Calculations on Rh3 Th7 (#186) with r²SCAN yield a bulk modulus of 78 GPa.